DFT results

Q: What does DFT-r2SCAN give for holes self-trapped as a peroxide in the +2 charge state in amorphous indium gallium oxide (In:Ga atomic ratio 3:1) (charge +2, as a peroxide ion, with O bonded to In at 2.18 Å, In at 2.23 Å, and O bonded to In at 2.18 Å, In at 2.19 Å) (remark: a learned potential made the glass)?
A: The d(O–O) is 1.490 Å, the maximum harmonic wavenumber ν̃_max of the defect atoms, host held fixed is 850 cm^-1 and the ⟨q_Bader⟩ of those O atoms is -0.70 e.

Q: What does transition-state theory on ωB97M(2)//PBE0-D3(BJ) give for the gas-phase reaction W(NEt2)6 + H2O → W(NEt2)5(OH) + HNEt2 (remark: not checked against measurements; the barrier from the reactants' complex may be much higher)?
A: The log10 k_eff (s⁻¹) per molecule at 100 Pa co-reactant pressure and 200 °C is -23.5, the log10 k_eff (s⁻¹) per molecule at 100 Pa co-reactant pressure and 300 °C is -19.1 and the log10 k_eff (s⁻¹) per molecule at 100 Pa co-reactant pressure and 400 °C is -15.9.

Task: estimate the HSE06 on r²SCAN geometries result for an O atom (bonded to 1 Ga and 3 Zn; 2.85 Å from the defect) at interstitial H (charge -1; as H on metal; nearest metals Zn at 1.6 Å, Ga at 2.4 Å, Zn at 2.8 Å, Zn at 2.9 Å and Zn at 3.0 Å) in In-Ga-Zn oxide (amorphous, 1:3:6 metal atomic ratio) (remark: such values missed their lab check; a learned potential made the glass; usually not the lowest form at this charge).
Answer: ¹⁷O quadrupole coupling constant (C_Q) 2.17 MHz

Q: What does r²SCAN-D4//PBE0-D3(BJ) give for the gas-phase reaction BMe2(OEt) → BMe2(OH) + C2H4 (remark: not checked against measurements)?
A: The reaction enthalpy at 298 K is 64.3 kJ/mol.

Task: estimate the CCSD(T)//ωB97X-D3(BJ) result for the gas-phase ion-pair process e⁻ + ZrCl(OH)3 → ZrCl(OH)2⁺ + OH⁻ + e⁻ (remark: not checked against measurements).
Answer: thermochemical reaction threshold ΔE(0 K) 10.57 eV

Q: What does LC-ωPBE-D3(BJ)/SMD//B3LYP-D4 with no outer waters give for the aqueous conversion of [Ce(NH3)(H2O)8]³⁺ (tricapped trigonal prismatic, doublet) to [Ce(NH3)(H2O)6]³⁺ (capped octahedral, doublet) (water gained or lost referenced to the liquid) (remark: not checked against measurements)?
A: The ΔG⦵ at 25 °C is -4.2 kJ/mol.

Q: What does r²SCAN+rVV10 give for an N atom (bonded to 2 C and Zr, and to Si of the surface; one of 3 alike) of intact adsorbed ZrCp(NMe2)3 on bare CoSi2(111), ending in a Si-Co-Si trilayer (coverage 0.91 per nm²)?
A: The N-C bond distance is 1.48 Å, the N-Zr bond distance is 2.38 Å, the d(N–Si_surf) is 1.88 Å and the vertical distance above the highest heavy atom of the adsorbate-free surface is 2.0 Å.

Task: estimate the r²SCAN+rVV10 result for the reaction BH* → B* + H* (decomposition of an adsorbed fragment; the group's H moves to a surface Si atom that is two bonds from its site) bridging the two atoms of one dimer (Si and Si) on otherwise clean Si(001)-(2×1) surface (in-plane supercell area 2.36 nm²) (remark: this method missed its lab check on barriers).
Answer: activation energy 1.71 eV and reverse barrier 1.04 eV

Q: What does optB88-vdW//rev-vdW-DF2 give for CH3CH2CH(ads) → CH3CH2C(ads) + H(ads) on ε-TaN(10-11) (N termination) (remark: the same calculation in rev-vdW-DF2 missed its lab check)?
A: The energy barrier for the surface reaction from the adsorbed initial state is 0.36 eV.

Q: What does ωB97M-V/SMD//B3LYP-D4 give for the aqueous cleavage of the Ge-Si bond of Ge(GeH3)(SiH3)(OH)-SiH3 (a cluster model of SiGe) by OH⁻ (3 further explicit waters, etchant at 1 mol/L, associative path) (remark: this method missed its lab check; ωB97M-V's barriers for Ge and SiGe are far above those from measured etch rates)?
A: The gas-phase electronic component of the free-energy barrier at 25 °C is -35.2 kJ/mol, the continuum solvation contribution to the Gibbs energy of activation at 25 °C is 71.3 kJ/mol, the zero-point energy contribution to the Gibbs free energy of activation at 25 °C is -2.1 kJ/mol, the thermal enthalpy component of the free energy barrier at 25 °C is -1.4 kJ/mol and the −TΔS contribution to ΔG‡ at 25 °C is 55.6 kJ/mol.

Task: estimate the LAK on r²SCAN geometries result for an O atom (neighbours Zn at 1.92 Å (which has 3 O), Zn at 2.02 Å (4 O), Zn at 2.11 Å (4 O), In at 2.12 Å (5 O); 3.0 Å from the defect) at an O vacancy holding one H (charge +1; as H on metal; the missing O was bonded to 1 Ga and 2 Zn; nearest metals Ga at 1.8 Å, Zn at 2.1 Å, Zn at 2.8 Å, In at 3.1 Å and Ga at 3.7 Å) in low-density a-InGaZnO4 (ρ = 4.75 g/cm³) (remark: such values missed their lab check; a learned potential made the glass).
Answer: ¹⁷O quadrupole coupling constant (C_Q) -1.55 MHz and electric-field-gradient (EFG) asymmetry η 0.66

Q: What does HSE06 at r²SCAN's lattice give for substitutional C on the Si site complexed with substitutional O on the N site in beta-silicon nitride (C1-symmetric defect with net charge -2)?
A: The mean separation of the defect's oxygen atom from 2 neighbouring silicon atoms is 1.614 Å and the mean separation of the defect's carbon atom from 2 neighbouring nitrogen atoms is 1.455 Å.

Q: What does r²SCAN+rVV10 give for the reaction [C5H6O2]H* + Hf(NMe2)4 → [C5H6O2]Hf(NMe2)3* + HNMe2 (Hf(NMe2)4 = tetrakis(dimethylamido)hafnium) at a full inhibitor layer of acetylacetone (enol) (bound by Hacac → C5H7O2* + ½ H2; 2.5 per nm²) on Ru (0001), bare (in-plane cell area 1.57 nm²)?
A: The d(H–N) of the reacting pair at the TS is 1.77 Å, the d(Hf–O) of the reacting pair at the TS is 2.71 Å, the d(O–H) of the reacting pair at the TS is 1.03 Å and the d(Hf–N) of the reacting pair at the TS is 2.11 Å.

Task: estimate the r²SCAN-D4//PBE0-D3(BJ) result for the gas-phase reaction GaH3(NMe3) → GaH3 + NMe3 (remark: this method missed its lab check).
Answer: bond dissociation enthalpy (BDE) at 298 K 109.5 kJ/mol

Q: What does HSE06 on r²SCAN+rVV10 geometries give for Ti-doped polar orthorhombic Hf0.5Zr0.5O2 (Pca2₁) with Ti on 6.25% of cation sites ((001) film, -3% biaxial strain, Hf15Zr15Ti2O64 SQS cell, homogeneous polarization switching with polar and spacer layers interchanged)?
A: The computed band gap E_g (at the transition state) is 4.73 eV.

Task: estimate the DFT-r2SCAN result for Ta at the Σ17 (530)[001] symmetrical tilt grain boundary in body-centred cubic Mo (1 solute atom per 0.87 nm²) (remark: this method missed its lab check).
Answer: impurity segregation energy from substitutional solution in bulk molybdenum, energetically most favourable site (negative if bound) -0.10 eV